P63mc 4H-SiC with 2.78% Te occupancy of the C sublattice (1.3×10²¹ cm⁻³), periodic array of neutral dopants, site beside 4 Si (hexagonal), at the undoped r2SCAN lattice, lowest competing form, moved to the site beside 4 Si (quasi-cubic), site symmetry m by r2SCAN (remark: not checked against measurements) => energy relative to the preferred form with site symmetry m 0.21 eV, avg. NN bond length at the Te atom 2.376 angstrom, length of the shortest bond to tellurium 2.338 angstrom, longest bond distance from Te to its first coordination shell 2.476 angstrom, displacement of the Te atom from its ideal lattice site 0.14 angstrom